Calculated properties

At the PBEsol level, the band of the umbrella of CH3 bonded to C (one mode per cell) at the reacting site after the step O-H* + Si(nPr)(OMe)3 → O-Si(nPr)(OMe)2* + MeOH on α-cristobalite SiO2(101) with 4.9 single silanols per nm² (1.6 nm² cell) (remark: such values missed their lab check in r2SCAN+rVV10; the product may have lower forms) shows an ω<sub>harm</sub> of 1339 cm⁻¹.
At the PBEsol level, the band of the scissor of SiH2 bonded to two Si (mixed with the scissor of SiH2 bonded to Si; one mode per cell) at the reacting site after the step Si2H6(g) → Si2H5* + H* (at the two atoms of one dimer (bare Si and bare Si)) on clean, 2×1-reconstructed (001) face of silicon (2.4 nm² cell) (remark: the product may have lower forms) shows an ω<sub>harm</sub> of 861 cm⁻¹.